Simulation summary

compound & symmetry & case & method & remark & result \\
\hline
fluorinated m-HfO$_{2}$(-111) at a coverage of 18.3 F atoms nm⁻² & - & surface F atom (bonded to Hf; 0.5 Å below the adsorbate-free surface's top heavy atom) beside intact adsorbed WF6, coverage 0.76 per nm² & r2SCAN ΔSCF on r2SCAN+rVV10 geometries & its lab check passed, but had no case like this; the surface is metastable, as it has a lower form; a bond of the surface opens & F 1s core-level binding energy (CLBE, from the surface's pre-adsorption vacuum level, aligned to one measured peak) 691.20 eV \\
pre-abstraction complex for Ta(CH$_{3}$)$_{3}$Cl$_{2}$ + O → Ta(CH$_{2}$)(CH$_{3}$)$_{2}$Cl$_{2}$ + OH (gas phase) & - & triplet & PW6B95-D3(BJ)//ωB97X-D3(BJ) & not checked against measurements & 298 K enthalpy referenced to the isolated reactants -272.5 kJ/mol \\
threefold-coordinated Si atom with one dangling bond and three O neighbours, near the interface between SiO$_{2}$ and Si$_{0.5}$Ge$_{0.5}$(001) strained to the Si lattice & - & 3.6 Å into the amorphous SiO2 from interface 2, total charge 0, reaction: Si-H → bare Si + H on a nearby anion & r2SCAN + harmonic transition-state theory & one path at one site in one model; only H's modes are counted; no tunnelling; the same calculation in HSE06 missed its lab check & k$_{f}$,H/k$_{f}$,D at 125 °C 2.1; k$_{f}$,H/k$_{f}$,D at 400 °C 1.7; kinetic isotope effect on the reverse rate constant, k$_{H}$/k$_{D}$, at 125 °C 3.8; kinetic isotope effect on the reverse rate constant, k$_{H}$/k$_{D}$, at 400 °C 2.4 \\
bare rutile SnO$_{2}$(110) & - & ordered monolayer of the phosphonic acid C11H25O3P (R-PO(OH)2 → RPO3H* + H*, R = undecyl, H* on a surface anion), 3.11 molecules per nm², 2 per cell & optB88-vdW on rev-vdW-DF2 geometries & not checked against measurements; sensitive to the slab's thickness; a proton has passed between the heads, so the equation gives their average form & ΔE$_{rxn}$ per molecule (vs uncoated surface + gas, negative if favourable) -4.57 eV \\
the reaction HCHO* → HCO* + H* on Ru(0001) precovered with 0.6 cymene per nm² & - & 1.59 nm² cell, cymene: p-cymene & harmonic transition-state theory on RPBE//rev-vdW-DF2 & an adsorbed state may be short-lived & lg(k$_{rev}$/s⁻¹) at 300 °C, site-normalised, unit coverages 8.1 \\
anatase TiO$_{2}$(101) fluorinated to 5.2 terminal and 5.2 bridging F per nm² & - & Si atom (in H2ISi; bonded to 2 H and I, and to F of the surface) of reacted SiH2I2 (split into FH2ISi (with F from the slab, with no bond to the surface) and I (on Ti)), coverage 0.86 per nm² & PBEsol ΔSCF on r2SCAN+rVV10 geometries & not checked against measurements; other products may be lower & Si 2p3/2 CLS (reference: Si bonded to 2 H and 2 I in SiH$_{2}$I$_{2}$ gas) -0.04 eV \\
hydrogen at an interstitial site near the junction of orthorhombic-phase Hf$_{0.5}$Zr$_{0.5}$O$_{2}$(100) and amorphous Al$_{2}$O$_{3}$ & - & 3.5 Å into the amorphous Al2O3 from interface 1, bonded to 1 O at charge +1, bonded to 2 Al at charge -1 & HSE06 hybrid DFT & one site in one model; its depth differs with its charge & net spin polarization N↑ − N↓ in charge state +1 0.00 μ_B; nearest-neighbor distance of the H atom, to O, charge state +1 0.970 Å; q$_{IAO}$(H), charge state +1 0.38 e \\
the reaction HCHO* → HCO* + H* on Mo(110) precovered with 2.3 (Cp) per nm² & - & 1.75 nm² cell & r2SCAN+rVV10//rev-vdW-DF2 & the same calculation in rev-vdW-DF2 missed its lab check on clean surfaces' barriers; the clean surface's cell may differ in width & change in apparent activation energy relative to the clean surface, both measured from the gas phase 0.00 eV \\
hydroxylated ZnO(10-10) surface of wurtzite with 3.0 terminal OH, 3.0 bridging OH and 3.0 H$_{2}$O molecules per nm² & - & C atom (in C2H3O2; bonded to 3 H and C) of reacted acetic acid (split into C2H3O2 (on Zn) and H (on O)), coverage 0.75 per nm² & HSE06 ΔSCF on r2SCAN+rVV10 geometries & not checked against measurements; other products may be lower & C 1s core-level shift (CLS) from the line of C with bonds to 3 H and to C in gas-phase AcOH -1.35 eV \\
MgZn$_3$Se$_4$ & #215 & substitutional K on the Zn site, ordered phase of the alloy & DD-RSH-CAM & this charge state isn't settled & distance between K and its nearest neighbor Se in the -1 charge state 2.90 Å; displacement of K from the lattice site in charge state -1 0.32 Å \\
slab model of the orthorhombic Pca21 Hf$_{0.5}$Zr$_{0.5}$O$_{2}$ (011) surface (free-standing, 8 cation layers) & - & polar axis c, Hf and Zr in alternate planes, with 1 × (O replaced by 2 F) on each face per 37 Å² cell, faces named by its polarization as cut & PBEsol on r2SCAN+rVV10 geometries & not checked against measurements; the film left that phase as it relaxed, and what it became depends on the search; the bare film is only metastable & surface reaction energy for HF on the bare film, per O swapped for 2 F with H$_{2}$O eliminated (negative if downhill) -2.853 eV \\
Si(100)-(2×1) surface with all dimers doubly occupied by H (one per dimer atom) & - & recoil ejection of SiH from the surface, kick 50° from the outward normal at a random open azimuth to the group SiH as a whole, which has 3 Si-Si bonds to the surface and whose Si lies 1.39 Å below the highest atom, 1.18 nm² cell at 0 K, one trajectory after a recoil of 10.14 eV, the departing fragment being the kicked atoms with any ligands that hung on them, less any that have broken away & r2SCAN molecular dynamics & - & drag-back force on the escaping fragment at 155.13 fs -0.99 eV/Å; drag-back force on the escaping fragment at 259.48 fs -0.30 eV/Å \\
gold (111) surface, bare before adsorption, with 1.1 × 10¹⁴ F atoms/cm² adsorbed & - & reaction F(g) → F(surface), 0.87 nm² cell & RPBE//r2SCAN+rVV10 & r2SCAN+rVV10 missed its lab check & mean reaction energy between zero coverage and this coverage -2.34 eV \\
baddeleyite (zirconia) & - & Ge$_{Zr}$–Sr$_{Zr}$ pair, charge -1, spin 1/2, about C1 symmetry, nucleus: Zr with 7 O at 2.00 to 2.36 Å, 2.15 Å from the atom with the most spin & r2SCAN on HSE06 geometries & this charge is never the stable one & C$_{Q}$(⁹¹Zr) -42.9 MHz; Voronoi spin population of the atom -0.015 electrons \\
clean Ta-terminated θ-TaN(0001) & - & ordered monolayer of the carboxylic acid C9H18O2 (R-COOH → RCOO* + ½ H2, R = octyl), 4.48 molecules per nm², 1 per cell & r2SCAN+rVV10 on rev-vdW-DF2 geometries & not checked against measurements & bare-substrate work function 5.25 eV \\
clean InAs(001)-β2(2×4) & - & reaction Ga(CH3)3(g) → Ga(CH3)2* + CH3* (dissociative adsorption; Ga(CH3)2 goes to the As atom and CH3 to the In atom) at a threefold atom at the trench's edge and the dimer atom that it bears (bare In and bare As), 2.96 nm² cell & RPBE//r2SCAN+rVV10 & r2SCAN+rVV10 missed its lab check on barriers & energy barrier measured from the adsorbed state 0.03 eV; TS energy vs. separated reactants 0.28 eV; reverse barrier 0.43 eV; energetic span of the reaction path (largest rise from any state to a later one) 0.28 eV \\
the aqueous cleavage of the Ge-O bond of GeF3-OSi(OH)3 (a cluster model of a silicate of Ge) by HF with H3O⁺ & - & 3 further explicit waters, etchant at 1 mol/L, its parts already together, associative path & ωB97M-V/SMD//B3LYP-D4 & this method missed its lab check & reactant complex (RC) electronic energy relative to infinitely separated reactants -43.3 kJ/mol; electronic energy of the first intermediate (adduct) relative to the separated reactants -99.3 kJ/mol; ΔE‡_elec (separated reactants → TS2, Ge–O bond formation) -84.3 kJ/mol; INT2 (adduct) electronic energy relative to infinitely separated reactants -116.7 kJ/mol; TS3 electronic energy (H transfer, vs. free reactants) -97.1 kJ/mol; ΔE(IM3, adduct) relative to separated reactants -118.7 kJ/mol \\
δ-ZnCl$_{2}$(100) surface & - & ligand transfer Cl* + Zn(C2H5)2 → C2H5* + ZnCl(C2H5), which hands C2H5 to a top Zn atom (originally bonded to 4 Cl), 1.82 nm² cell & transition-state theory on r2SCAN+rVV10 & this method missed its lab check on barriers; a lower path may exist; the products lie above the transition state; the saddle may be that of another motion & log10 of the rate coefficient in s⁻¹ for crossing the activation barrier from the adsorbed state, 150 °C 4.0; log10 of the rate coefficient in s⁻¹ for crossing the activation barrier from the adsorbed state, 250 °C 5.5; log10 of the rate coefficient in s⁻¹ for crossing the activation barrier from the adsorbed state, 350 °C 6.6 \\
amorphous In-Zn oxide (In:Zn = 1:2) & - & Zn atom (bonded to 4 O at 1.88 to 2.06 Å), defect-free, quenched sample 4 & r2SCAN with semicore states & such values missed their lab check; a learned potential made the glass & C_Q (e²qQ/h) of ⁶⁷Zn -18.1 MHz \\
clean Al(111) & - & C atom (bonded to H, 2 C and Zr; one of 5 alike) of intact adsorbed ZrCp(NMe2)3, coverage 0.91 per nm² & RPBE ΔSCF on r2SCAN+rVV10 geometries & its lab check passed, but had no case like this; partly dissociated, with a bond stretched by over 18% & binding energy of the C 1s photoemission line (zero at the Fermi level, calibrated using one measured line) 285.02 eV \\
O vacancy near the interface of SiO$_{2}$ on both polar faces of 4H-SiC & - & 1.2 Å into the amorphous SiO2 from interface 2, the C face, (000-1), of 4H-SiC against SiO2, total charge 0, reaction: Si-Si + H2O → Si-OH + H-Si & RPBE & one path at one site in one model; the top is that of the reactants' approach, before the bond breaks; the bond breaks after this top; not checked against measurements & barrier for the forward reaction 0.18 eV; reverse barrier 1.60 eV \\
a Ge vacancy near the interface of pseudomorphic Si0.5Ge0.5 on Si(001) & - & 7.7 Å into the Si0.5Ge0.5 from interface 1, at a site bonded to 3 Ge + 1 Si & r2SCAN meta-GGA & one site in one model; a nearby site is lower; a lower state of another sort isn't counted; the same calculation in HSE06 missed its lab check & effective electron correlation energy, U_eff, of the defect in charge state +1 0.05 eV; effective electron correlation energy, U_eff, of the defect in charge state 0 0.51 eV \\
hafnium silicate & I4$_{1}$/amd & B$_{Si}$–Si$_{Hf}$ pair, charge -1 & r2SCAN meta-GGA & such values missed their lab check, which had only other elements & initial-state ΔBE(Hf 4f) vs. defect-free crystal (single atom at r = 3.2 Å from defect center) -0.22 eV; initial-state ΔBE(Hf 4f) vs. defect-free crystal (single atom at r = 4.0 Å from defect center) -0.45 eV \\
the product complex of the gas-phase ligand exchange Ni(Me-amd)2 + AlH3 → NiH(Me-amd) + AlH2(Me-amd) & - & singlet; Me-amd: N,N'-dimethylacetamidinate & ωB97M-V//ωB97X-D3(BJ) & not checked against measurements; spin-contaminated & 298 K enthalpy referenced to the isolated reactants -231.5 kJ/mol \\
the product complex of the gas-phase ligand exchange GaF3 + SiCl(CH3)3 → GaClF2 + SiF(CH3)3 & - & singlet & ωB97X-D3(BJ) & - & scissile Ga–F bond distance 2.02 Å; Ga-F MBO (bond broken on reaction) 0.35; scissile Si–Cl bond distance 4.88 Å; Si-Cl MBO (bond broken on reaction) 0.00; separation of the gallium and chlorine atoms between which the reaction forms a bond 2.12 Å; Mayer bond order of the new Ga–Cl bond made by the reaction 1.15 \\
VN & Fm-3m & in tension along [110], other stresses relaxed & r2SCAN meta-GGA & in r2SCAN the structure is unstable, or nearly so, even before it's strained & transverse strain ε_[001] under an applied tensile strain of 1% -0.2 %; transverse strain ε_[001] under an applied tensile strain of 2.5% -0.4 %; transverse strain ε_[001] under an applied tensile strain of 5% -0.9 %; transverse strain ε_[001] under an applied tensile strain of 7.5% -1.5 %; transverse strain ε_[001] under an applied tensile strain of 10% -2.0 %; transverse strain ε_[001] under an applied tensile strain of 12.5% -2.5 % \\
CF$_{3}$C(O)CCOH(ads) → CF$_{3}$C(O)CCO(ads) + H(ads) on the Rh(100) surface & - & - & r2SCAN+rVV10//rev-vdW-DF2 & the same calculation in rev-vdW-DF2 missed its lab check & E$_{a}$ from the adsorbed reactant 1.29 eV; apparent activation barrier, referenced to the gas-phase reactant -3.86 eV \\
V_N–F complex near the Al$_{2}$SiO$_{5}$/GaN(0001) interface & - & 0.8 Å into the GaN from interface 2, the N face, (000-1), of GaN against Al2SiO5 & HISS & one site in one model; a metastable level in HSE06; includes a wider rearrangement of the stack; its depth differs with its charge; the same calculation in HSE06 missed its lab check & ε(+1/0) − E$_{VBM}$, GaN 1.53 eV \\
V_Si near the Si$_{4}$O$_{5}$N$_{2}$/Si(001) interface & - & 2.1 Å into the Si from interface 1, at a site bonded to 4 Si & TASK & one site in one model; one charge is only metastable; the same calculation in HSE06 missed its lab check & +2/+1 CTL with respect to the VBM of Si -0.53 eV; -1/-2 CTL with respect to the VBM of Si 1.34 eV \\
gas-phase dissociative ionization e⁻ + SeCl(NEt2) → SeCl⁺ + NEt2 + 2 e⁻ & - & - & B2GP-PLYP-D3(BJ)//ωB97X-D3(BJ) & not checked against measurements & thermodynamic threshold energy at 0 K 11.63 eV \\
aqueous-phase H$_{3}$PO$_{4}$ attack cleaving the Hf–N linkage of the Hf(OH)$_{3}$-NHHf(OH)$_{3}$ cluster representing an oxidized hafnium nitride surface & - & 3 further explicit waters, etchant at 1 mol/L, a path on which the metal first binds the new group & r2SCAN-D4/SMD//B3LYP-D4 & this method missed its lab check; the change with temperature is unreliable; another path, with a much lower barrier, may be taken instead; rough, as its top isn't a saddle; the metal has fewer neighbors than in many solids, so may react far more easily than its film; the metal may hold too few waters; ωB97M-V's barriers on metals are below measured ones; forms with a further bridge, which can be much lower, were left out & decadic logarithm of the Eyring–Polanyi rate per bond in s⁻¹ at 80 °C with etchant at 1 mol dm⁻³ 4.3; decadic logarithm of the Eyring–Polanyi rate per bond in s⁻¹ at 160 °C with etchant at 1 mol dm⁻³ 6.2 \\
non-crystalline In–Ga–Zn oxide with [In]:[Ga]:[Zn] = 3:2:1 & - & O atom (bonded to 2 In and 1 Ga; 3.61 Å from the defect) at interstitial H (charge -1; as H on metal; nearest metals In at 1.8 Å, Ga at 1.9 Å, Ga at 2.3 Å, In at 2.6 Å and Ga at 3.7 Å) & r2SCAN meta-GGA & not checked against measurements; a learned potential made the glass; usually not the lowest form at this charge; includes a lasting rearrangement of the glass; without the cell's charged background, about 0.2 eV higher per unit of positive charge; with the core hole its sign may differ & initial-state contribution to the O 1s binding energy shift from the average over O atoms in the defect-free film -0.16 eV; O 1s BE shift (initial state only, same atom, defective minus pristine) 0.04 eV \\